Computed values

Calculations on V$_{4}$Ru$_{5}$In (P4/mmm) with r²SCAN yield a formation energy from the elements of -0.31 eV atom⁻¹.

Calculations on ThRh2Ga (P63/mmc) with r²SCAN yield a formation energy from the elements of -0.92 eV atom⁻¹.

With r²SCAN+rVV10, we obtain for Ba6GaBr5 (C2/m) a formation energy from the elements of -1.69 eV atom⁻¹.

Calculations on Y$_{4}$MgCu$_{5}$ (P4/mmm) with r²SCAN yield a formation energy from the elements of -0.17 eV atom⁻¹.

Calculations on C$_{10}$H$_{24}$N$_{2}$NiO$_{6}$ (C2) with r²SCAN+rVV10 yield a formation energy from the elements of -0.50 eV atom⁻¹.

Calculations on Ta$_{2}$PtTe$_{6}$ (C2/m) with r²SCAN+rVV10 yield a formation energy from the elements of -0.40 eV atom⁻¹.

Calculations on TaPd12Au3 (P4/mmm) with r²SCAN yield a formation energy from the elements of -0.20 eV atom⁻¹.

Calculations on C15 LuNi$_{2}$ with r²SCAN yield a formation energy from the elements of -0.46 eV atom⁻¹.

Calculations on (H$_{3}$O)$_{2}$KAlF$_{6}$ (Pa$\bar{3}$) with r²SCAN yield a formation energy from the elements of -2.21 eV atom⁻¹.

With r²SCAN, we obtain for YAuAl4 (Cmcm) a formation energy from the elements of -0.48 eV atom⁻¹.

With r²SCAN, we obtain for ZrFe$_{4}$Ge$_{6}$ (I$\bar{4}$2m) a formation energy from the elements of -0.06 eV atom⁻¹.

With r²SCAN, we obtain for Ca2MnGaS5 (Cmc21) a formation energy from the elements of -1.52 eV atom⁻¹.

With r²SCAN, we obtain for Ca$_{3}$Rh$_{2}$Ge$_{7}$ (Cmmm) a formation energy from the elements of -0.54 eV atom⁻¹.

Calculations on C$_{11}$H$_{13}$NO$_{3}$S (P$\bar{1}$) with r²SCAN+rVV10 yield a formation energy from the elements of -0.25 eV atom⁻¹.

Calculations on Sc5Au4Sn (P4/mmm) with r²SCAN yield a formation energy from the elements of -0.79 eV atom⁻¹.

With r²SCAN, we obtain for Th$_{4}$Si$_{3}$S (I4/mmm) a formation energy from the elements of -1.10 eV atom⁻¹.

With r²SCAN, we obtain for Sc2VIr5B2 (P4/mbm) a formation energy from the elements of -0.86 eV atom⁻¹.

Calculations on Rh$_{5}$PtGa$_{6}$ (Immm) with r²SCAN yield a formation energy from the elements of -0.69 eV atom⁻¹.

With r²SCAN, we obtain for NaPb2PuO6 (R3) a formation energy from the elements of -1.89 eV atom⁻¹.

With r²SCAN, we obtain for Ba$_{8}$Rh$_{3}$RuO$_{16}$ (I4/mmm) a formation energy from the elements of -2.21 eV atom⁻¹.

With r²SCAN, we obtain for Ti$_{4}$MnGa$_{3}$ (Pmm2) a formation energy from the elements of -0.37 eV atom⁻¹.

Calculations on Cm$_{4}$Zr$_{3}$TiO$_{14}$ (R$\bar{3}$m) with r²SCAN yield a formation energy from the elements of -3.61 eV atom⁻¹.

With r²SCAN, we obtain for Mn3Rh5 (Amm2) a formation energy from the elements of -0.28 eV atom⁻¹.

Calculations on Sc$_{6}$Mg$_{2}$C (Fm$\bar{3}$m) with r²SCAN yield a formation energy from the elements of -0.23 eV atom⁻¹.